Formula  Symmetry  System  Functional  Result  lab value
tetragonal AlTiSbO6  P42nm  -  r2SCAN meta-GGA  shear modulus 128 GPa; Young's modulus 322 GPa  -
rhombohedral TiS2 (titanium(IV) sulfide)  R-3m  -  HSE06+D3  energy of formation -1.43 eV per atom  TiS2 (P-3m1): formation enthalpy -400.8 kJ/mol (298.15 K)
FeOsAl4  I41/amd  (001) surface, no spin  r2SCAN meta-GGA  surface energy 1.89 J/m²  -
monoclinic Na2GaAlO4  Pc  -  r2SCAN+rVV10  bulk modulus 87 GPa  -